Simulation summary

MgBa₂H₆ (Fm3̄m, no. 225)
functional: PET-MAD-S 1.6 (machine-learned potential)
ΔEf: -0.52 eV atom⁻¹

Ta3Al2C (P4132)
functional: r2SCAN+rVV10
remark: doubtful: it includes the strain energy of another functional's geometry
ΔEf: -0.54 eV atom⁻¹

Ru2PtAl3 (P4/mmm)
functional: DFT-HSE06
remark: doubtful: it includes the strain energy of another functional's geometry
ΔEf: -1.04 eV atom⁻¹

GaCu₂Ca₂ (C2/c, no. 15)
functional: DFT (LDA)
remark: doubtful: it includes the strain energy of another functional's geometry
ΔEf: -0.28 eV atom⁻¹

Mo₂W₃Nb (P4/mmm, no. 123)
functional: WC
remark: doubtful: it includes the strain energy of another functional's geometry
ΔEf: -0.06 eV atom⁻¹

GaNi₈Sr₄SiGe₂ (Pm, no. 6)
functional: DFT-r2SCAN
ΔEf: -0.44 eV atom⁻¹

In4Al4AsP5Sb2 (P1)
functional: DFT-PBEsol
ΔEf: -0.27 eV atom⁻¹

Al₃Co₂Rh (P4/mmm, no. 123)
functional: DFT-HSE06
remark: doubtful: it includes the strain energy of another functional's geometry
ΔEf: -0.78 eV atom⁻¹